compound; case; method; maximum first-shell bond length around molybdenum [Å]; dilatation ΔV/V [%]
wolframite-type nickel molybdate; at a pressure of 5 GPa; HSE06; 2.132; -2.812